Simulation summary

tetragonal TlCu₂Sm₂ [#127], (201) surface
functional: DFT (r2SCAN)
remark: on (201), O next to Sm, H to Cu and Sm, at a higher saddle than the lowest, with the bond at 1.30 Å
r2SCAN transition-state energy for H₂O dissociation: -0.559 eV